crystal	space group	case	functional	theoretical band gap [eV]
Ca3PdZn8	C2/m	(100) surface, slab thickness = 4.4 Å	DFT-PBEsol	0.00